Calculations on a single Ru atom on freestanding graphene containing a 21.8° tilt grain boundary composed of 5-7 rings with rev-vdW-DF2 on r²SCAN+rVV10 geometries (remark: the same calculation in r2SCAN+rVV10 missed its lab check) yield a ΔE_min (ref. adatom on pristine sheet) of -0.29 eV.
With r²SCAN+rVV10, we obtain for an isolated Br atom on a freestanding graphene monolayer with a single C vacancy defect (remark: r2SCAN+rVV10 missed the one such barrier measured) an energy relative to an adatom on the pristine sheet, at the transition state for passing through of 3.81 eV.